First-principles data

Within DFT-r2SCAN, the (001) surface plane of FeB-type titanium monoboride (terminated by B over Ti) is found to have a γ$_{surf}$ of 3.05 J m-2. Within DFT-r2SCAN, O-vacancy-assisted migration of O-site S in TiO$_{2}$ (titania) in I4$_{1}$/amd (anatase, 2+ charge state) is found to have a barrier to long-range migration in three dimensions of 1.99 eV.